DFT results

With HSE06, we obtain for Li3NbO4 [I4/mmm] (at 3 GPa) a calculated min. direct gap of 2.695 eV.